DFT results

| formula | space group | system | method | remark | result |
|---|---|---|---|---|---|
| tetragonal (P42/nmc) Hf0.5Zr0.5O2:La with La at a cation-site fraction of 12.5% and compensating V_O at an O-site fraction of 3.12% | - | Hf14Zr14La4O62 SQS supercell, one configuration, matched to the polar phase's (001) plane at -2% biaxial strain, own lowest-energy orientation | HSE06 on r2SCAN+rVV10 geometries | not checked against measurements; the tetragonal cell is distorted, and is tetragonal only on average | calculated energy band gap (counting any defect levels) 5.45 eV |
| PtAl | P213 | interstitial Al, in an open site, not as a dumbbell, lowest such form found | r2SCAN + dilute-defect thermodynamics with r2SCAN vibrations | not checked against measurements | log₁₀ of the thermal-equilibrium defect concentration per lattice site at 400 °C at exact stoichiometry -35.4; log10 of the equilibrium defect concentration per lattice site at 400 °C with 0.2 at.% excess Al -28.7; log10 of the equilibrium defect concentration per lattice site at 400 °C with 0.2 at.% excess Pt -39.7 |
| cubic CdTe | F-43m, cubic | (110) APB, laterally shifted from the ideal geometry, 3% out-of-plane compression, constant-stress work term included, 30 Å between periodic faults | TASK on r2SCAN geometries | not checked against measurements | calculated BGN 0.852 eV; valence band maximum relative to that of the perfect crystal 0.533 eV; conduction-band-edge shift with respect to the defect-free crystal, ΔE_CBM -0.319 eV |
| gas-phase reaction TaF4(OtBu) → TaF4(OH) + Me2C=CH2 | - | - | PBE0-D3(BJ) | - | modulus of the imaginary harmonic frequency of the transition structure 233 cm⁻¹; C···H separation in the TS structure for the bond undergoing scission 1.136 Å; O···C separation in the TS structure for the bond undergoing scission 2.719 Å; R_TS(O-H) for bond formation 1.829 Å |
| hcp-Ru STGB (20-21)[1-210] with Cu solute | - | segregation site: most open Ru, boundary area per solute atom = 0.72 nm² | r²SCAN | this method missed its lab check | solute segregation energy, referenced to a substitutional site in bulk Ru (negative values favour segregation) -0.58 eV |
| gaseous SnMe2I | - | name: iododimethyltin | PBE0-D3(BJ)//ωB97X-D3(BJ) | not checked against measurements | vertical ionisation energy (VIE) 7.57 eV; adiabatic ionization energy 6.79 eV; adiabatic electron affinity 2.35 eV |
| P21/c Hf0.5Zr0.5O2 with 12.5% of the cations replaced by Nd, charge-balanced by O vacancies at 3.12% site concentration | - | fully relaxed, single Hf14Zr14Nd4O62 SQS | HSE06 on r2SCAN+rVV10 geometries | not checked against measurements; 4f levels left out | calculated energy band gap (counting any defect levels) 5.19 eV |
| Si-I | - | Te(Si), q = +2, no scattering by free electrons or holes | HSE06 (partly with r2SCAN force constants) + T-matrix and Boltzmann transport | the same calculation in r2SCAN missed its lab check on dopants that give free carriers; rough, as it's largely extrapolated to long waves | κ_L at 300 K with 1 × 10²¹ defects/cm³ 24.1 W m⁻¹ K⁻¹ |
| gas-phase F/N(CH3)2 exchange between MoF6 and Al(N(CH3)2)3 yielding Mo(N(CH3)2)F5 and Al(N(CH3)2)2F | - | - | ωB97M-V//ωB97X-D3(BJ) | - | Eckart tunnelling factor κ at 100 °C for the highest TS 1; Eckart tunnelling factor κ at 200 °C for the highest TS 1; Eckart tunnelling factor κ at 300 °C for the highest TS 1; Eckart tunnelling factor κ at 400 °C for the highest TS 1 |
| cubic Sc4Ru7Ge6 | Im-3m, cubic | at the r2SCAN equilibrium geometry | PBEsol | - | ρ₀λ product (constant mean free path approximation) 23.5 ×10⁻¹⁶ Ω m² |
| baddeleyite (ZrO2) | - | W(Zr), net magnetization 1 μB (q = +1), 2 μB (q = 0) | HSE06 | the host also self-traps holes; such energies were too low in their lab check | vertical emission energy for radiative hole capture at charge state 0 2.58 eV; E_abs for hole photoemission to the valence band from q = +1 (vertical) 4.51 eV |
| Cu–I bond scission on electron attachment to gas-phase CuI giving Cu⁻ and neutral I | - | - | PBE0-D3(BJ)//ωB97X-D3(BJ) | not checked against measurements; includes a large, rough spin-orbit shift | thermodynamic energy threshold E_thr at 0 K 1.66 eV |